DFT results

1. TiNb5C4 (C2/m): r²SCAN E<sub>form</sub> -0.7 eV/atom
2. Y<sub>2</sub>Cu<sub>5</sub>Be<sub>2</sub>Al<sub>3</sub> (P2/m, no. 10): r²SCAN E<sub>form</sub> -0.4 eV/atom
3. HgCd<sub>2</sub>Te<sub>3</sub> (Cmc2<sub>1</sub>, no. 36): r2SCAN+rVV10 E<sub>form</sub> -0.4 eV/atom
4. Nb<sub>2</sub>S (P6<sub>3</sub>/mmc, no. 194): r2SCAN+D4 E<sub>form</sub> -0.7 eV/atom
5. Ta4NbC5 (R-3m): r²SCAN E<sub>form</sub> -0.7 eV/atom
6. ZnSnP<sub>2</sub> (Cm, no. 8): r²SCAN E<sub>form</sub> -0.3 eV/atom; vs measured: ZnSnP2 (I-42d): formation enthalpy -86.6 kJ/mol
7. RbGaSe<sub>2</sub> (C2/c, no. 15): r2SCAN+rVV10 E<sub>form</sub> -1.1 eV/atom
8. Sr4PtO6 (Cmce): r²SCAN E<sub>form</sub> -2.4 eV/atom